Simulation summary

| Compound | Case | Theory | Remark | Reaction enthalpy ΔH at T = 298 K [eV] |
|---|---|---|---|---|
| the reaction Ni(EtCp)2(g) + SiH4(g) → NiSi(s) + 2 cyclo[C(CHCH3)CHCHCHCH](g) + 3 H2(g) | - | ωB97M(2) with measured sublimation enthalpies and rev-vdW-DF2's formation energy of the solid | the same calculation in ωB97M-V missed its lab check | 1.28 |
| MoSi₂(s) formation via Mo(PF₃)₆(g) + 4 SiH₂I₂(g) → MoSi₂(s) + 2 SiI₄(g) + 6 PF₃(g) + 4 H₂(g) | - | ωB97M-V with measured sublimation enthalpies and rev-vdW-DF2's formation energy of the solid | this method missed its lab check | 0.63 |
| the reaction Cu(hfac)2(g) + SiH4(g) → Cu(s) + SiH3OC(CF3)(CHC(CF3)(O))(g) + Hhfac(g) | Hhfac: hexafluoroacetylacetone (enol), hfac: hexafluoroacetylacetonate | ωB97M(2) with measured sublimation enthalpies | the same calculation in ωB97M-V missed its lab check | -1.13 |
| reaction TiF4(g) + 37/12 SiH3CH3(g) → TiSi2(s) + 1/3 SiF3CH3(g) + 3/4 SiF4(g) + 13/4 H2(g) + 11/4 CH4(g) | - | CCSD(T) with measured sublimation enthalpies and rev-vdW-DF2's formation energy of the solid | - | -3.28 |
| overall reaction MoI₄(g) + 4 BH₃(g) → Mo(s) + 4 BH₂I(g) + 2 H₂(g) | - | ωB97M(2) with measured sublimation enthalpies | the same calculation in ωB97M-V missed its lab check | -2.15 |
| reaction 7 Al(C2H5)3(g) + [NiCl2]2(g) → Ni2Al3(s) + 4 Al(C2H5)2Cl(g) + 13 C2H4(g) + 13/2 H2(g) | - | ωB97M(2) with measured sublimation enthalpies and rev-vdW-DF2's formation energy of the solid | the same calculation in ωB97M-V missed its lab check | 2.08 |
| overall reaction W(CH₃)₆(g) + 3 CH₃OH(g) → W(s) + 3 HCHO(g) + 6 CH₄(g) | - | CCSD(T) with measured sublimation enthalpies | - | -4.50 |
| the reaction Ni(Me-amd)2(g) + Al(CH3)3(g) → NiAl(s) + CH3NC(CH3)NCH2(g) + CH3CHNCH3(g) + 3/2 C2H4(g) + HCN(g) + 5/2 H2(g) | Me-amd: N,N'-dimethylacetamidinate | ωB97M-V with measured sublimation enthalpies and rev-vdW-DF2's formation energy of the solid | this method missed its lab check | 1.93 |
| reaction Ir(acac)3(g) + 5/4 CH3OH(g) → Ir(s) + 4 CH3CHO(g) + 5/2 C2H4(g) + 13/4 CO(g) | acac: acetylacetonate | ωB97M(2) with measured sublimation enthalpies | the same calculation in ωB97M-V missed its lab check | 5.04 |
| NiSi₂(s) formation via Ni(CO)₄(g) + 2 Si₂H₆(g) → NiSi₂(s) + 4 CO(g) + 2 H₂(g) + 2 SiH₄(g) | - | ωB97M-V with measured sublimation enthalpies and rev-vdW-DF2's formation energy of the solid | this method missed its lab check | -0.98 |
| reaction 1/2 Co2(CO)8(g) + 4 N2O(g) → Co(s) + 4 CO2(g) + 4 N2(g) | - | ωB97M-V with measured sublimation enthalpies | this method missed its lab check | -14.94 |
| reaction Ni(dmap)2(g) + 2 AlH(CH3)2(g) → Ni(s) + 2 Al(dmap)(CH3)2(g) + H2(g) | dmap: 1-dimethylamino-2-propoxide | ωB97M-V with measured sublimation enthalpies | this method missed its lab check | -5.34 |
| the reaction Ru(dmbd)(CO)3(g) + 12 H2O(g) → Ru(s) + 6 CO2(g) + 3 CO(g) + 17 H2(g) | dmbd: 2,3-dimethylbutadiene | ωB97M(2) with measured sublimation enthalpies | the same calculation in ωB97M-V missed its lab check | 7.37 |
| reaction Co(acac)3(g) + 2 SiHCl3(g) + 21/2 H2(g) → CoSi2(s) + 2 CH3CCH(g) + 9/2 C2H4(g) + 6 HCl(g) + 6 H2O(g) | acac: acetylacetonate | ωB97M-V with measured sublimation enthalpies and rev-vdW-DF2's formation energy of the solid | this method missed its lab check | 6.33 |
| reaction 5 MoOCl4(g) + 8 SiH3N(CH3)2(g) → Mo5Si3(s) + 5 SiCl4(g) + 3 CH3NCH2(g) + 5 HCN(g) + 5 CO(g) + 26 H2(g) | - | CCSD(T) with measured sublimation enthalpies and rev-vdW-DF2's formation energy of the solid | - | -3.70 |
| WSi₂ deposition via W(CO)₆(g) + Si₂H₆(g) → WSi₂(s) + 6 CO(g) + 3 H₂(g) | - | CCSD(T) with measured sublimation enthalpies and rev-vdW-DF2's formation energy of the solid | - | 1.04 |